First-principles data

isolated slab of 12 cation layers cleaved from bulk α-Al2O3 (corundum, R-3c) along the (10-10) plane, indexed in a 4.8 × 4.8 × 13.0 Å basis, double-sided H2O adsorption, 9 per side per 62 Å² cell by PBEsol on r2SCAN+rVV10 geometries (remark: not checked against measurements) → 0 K formation energy E_f relative to bulk corundum (R-3c) and H2O(g) -146.8 meV per cation